TiTaAl6 (P4/mmm, #123), neutral missing Ta atom (V_{Ta}), 32-atom host supercell
functional: PBEsol
DOS near E_F (about ±0.4 eV): 0.322 states/eV per atom

Nb3WC4 (Pm-3m)
functional: LDA
remark: doubtful
DOS near E_F (about ±0.4 eV): 0.375 states/eV per atom
formation energy referenced to the Fm-3m phases of NbC and WC: -1.980 meV per atom

TiH (Fm-3m, #225), substitutional W on the Ti site (W_{Ti}), 1/16 substitution
functional: r²SCAN
DOS near E_F (about ±0.4 eV): 0.710 states/eV per atom

Ti2HfCN2 (Imm2), neutral Ti-on-Hf antisite, 30-atom cell
functional: LAK
DOS near E_F (about ±0.4 eV): 0.342 states/eV per atom